{"formula": "Zn3Fe2Al4Te12", "sg": "No. 121", "xc": "hybrid DFT (HSE06)", "computed minimum vertical gap between the valence and conduction bands [eV]": 1.33, "computed fundamental gap including spin–orbit effects [eV]": 1.18}
{"formula": "BiNi2TiO6", "sg": "No. 146", "xc": "r2SCAN+U+rVV10", "V/N [Å³ per atom]": 11.1}
{"formula": "Mg7MnV6O14", "sg": "No. 148", "xc": "r2SCAN+U", "magnetization M [μB per atom]": 0.00}
{"formula": "LiTh3SbO5", "sg": "No. 129", "xc": "DFT (r2SCAN)", "magnetization M [μB per atom]": 0.00}
{"formula": "Sr3Ta3Ni4", "sg": "No. 166", "xc": "DFT (r2SCAN)", "V/N [Å³ per atom]": 26.8}
{"formula": "HfWRu", "sg": "No. 107", "xc": "DFT (r2SCAN)", "magnetization M [μB per atom]": 0.06}
{"formula": "NaTiSe2", "sg": "No. 166", "xc": "DFT (r2SCAN)", "G [GPa]": 34, "E-modulus [GPa]": 83}
{"formula": "Sc3Ru4Zn5", "sg": "P-3m1", "case": "(01-14) surface", "xc": "DFT (r2SCAN)", "specific surface energy [J m⁻²]": 1.54}
{"formula": "FeCoRu2As8", "sg": "No. 10", "case": "double counting: fixed, bands: pbesol, kelvin: 600", "xc": "PBEsol+DMFT at 600 K with a fixed double counting", "minimum of the magnetic-ion character at the VBM and at the CBM (DMFT, 0 if gapless or if the gap is set by a wide band) [%]": 0.00}
{"formula": "LuSc3O6", "sg": "No. 1", "xc": "DFT (r2SCAN)", "mass per unit volume [g/cc]": 5.44, "formation energy ΔE_cp relative to the most competing phases [meV per atom]": 10, "atomization energy per atom [eV atom⁻¹]": 7.19}
{"formula": "BiSc2AlTe5", "sg": "No. 6", "xc": "r2SCAN+rVV10", "mass per unit volume [g/cc]": 5.43, "formation energy ΔE_cp relative to the most competing phases [meV per atom]": 56}
{"formula": "LaAl4Si3", "sg": "No. 164", "xc": "the learned potential PET-MAD, at its own relaxed structure and not DFT's", "MLIP-relaxed volume [Å³ per atom]": 20.55, "formation energy from a machine learning potential at its own optimized geometries [eV atom⁻¹]": -0.189, "machine-learned force field energy above the hull of competing phases at MLFF-optimised geometries [meV per atom]": 104}
{"formula": "Ga7C", "sg": "C2/m", "xc": "DFT (r2SCAN)", "V/N [Å³ per atom]": 18.5}
{"formula": "CrAl3C3", "sg": "R3m", "case": "double counting: fixed, bands: r2scan, kelvin: 600", "xc": "r2SCAN+DMFT at 600 K with a fixed double counting", "minimum of the magnetic-ion character at the VBM and at the CBM (DMFT, 0 if gapless or if the gap is set by a wide band) [%]": 0.00}
{"formula": "LuB3O6", "sg": "No. 72", "xc": "hybrid DFT (HSE06)", "computed bandgap energy [eV]": 6.93}
{"formula": "Co4Fe8V3O18(PO4)3", "sg": "No. 5", "xc": "r2SCAN+U", "heat of formation [eV atom⁻¹]": -1.96}
{"formula": "Y2FeS4", "sg": "No. 166", "xc": "r2SCAN+rVV10", "V/N [Å³ per atom]": 22.5}
{"formula": "Cu2RuO5", "sg": "No. 9", "xc": "DFT (r2SCAN)", "V/N [Å³ per atom]": 10.2}
{"formula": "Zr3C", "sg": "No. 156", "xc": "DFT (r2SCAN)", "V/N [Å³ per atom]": 18.9}
{"formula": "LiScMg2Cr4Si4", "sg": "No. 129", "xc": "DFT (r2SCAN)", "magnetization M [μB per atom]": 0.00}
{"formula": "(210) SnGe7 surface", "sg": "No. 215", "xc": "DFT (r2SCAN)", "specific surface energy [J m⁻²]": 1.01}
{"formula": "GeSe (germanium monoselenide)", "sg": "No. 31", "observed": "GeSe (Pnma): formation enthalpy -50.3 kJ/mol (298.15 K)", "xc": "optB86b-vdW", "heat of formation [eV atom⁻¹]": -0.23}
{"formula": "MgAl4Sb5", "sg": "I-4", "case": "temperature: melting, phases: both", "xc": "ab initio molecular dynamics (r2SCAN, at a learned potential's melting point)", "remark": "with its light atoms made heavier", "mean self-diffusion coefficient D of the liquid at the calculated melting temperature from ab initio molecular dynamics [10⁻⁵ cm²/s]": 4.8}
{"formula": "ZrW", "sg": "Imma", "xc": "DFT (r2SCAN)", "V/N [Å³ per atom]": 19.1}
{"formula": "InAlS3", "sg": "No. 169", "xc": "DFT (r2SCAN)", "bulk modulus K [GPa]": 32}
{"formula": "SnSe7", "sg": "No. 139", "xc": "r2SCAN+rVV10", "mass per unit volume [g/cc]": 6.11, "formation energy ΔE_cp relative to the most competing phases [meV per atom]": 245, "atomization energy per atom [eV atom⁻¹]": 2.72, "DOS at E_F [per eV per atom]": 0.52}
{"formula": "CoTe2", "sg": "P-3m1", "case": "double counting: fixed, kelvin: 600", "xc": "PBEsol+DMFT at 600 K with a fixed double counting", "minimum of the magnetic-ion character at the VBM and at the CBM (DMFT, 0 if gapless or if the gap is set by a wide band) [%]": 0.00}
{"formula": "Ni16O31F", "sg": "No. 156", "xc": "DFT (r2SCAN)", "remark": "the magnetic order is undecided", "magnetization M [μB per atom]": 0.02}
{"formula": "Y2Zn2TaN5", "sg": "No. 6", "xc": "DFT (r2SCAN)", "V/N [Å³ per atom]": 13.4}
{"formula": "Ba2Sr5Ta4V2O21", "sg": "No. 155", "xc": "DFT (r2SCAN)", "V/N [Å³ per atom]": 13.1}
{"formula": "WFeP", "sg": "No. 189", "xc": "DFT (r2SCAN)", "V/N [Å³ per atom]": 12.1}
{"formula": "Tl4TiO4", "sg": "No. 2", "xc": "DFT (r2SCAN)", "mass per unit volume [g/cc]": 7.18, "formation energy ΔE_cp relative to the most competing phases [meV per atom]": 46, "atomization energy per atom [eV atom⁻¹]": 4.27}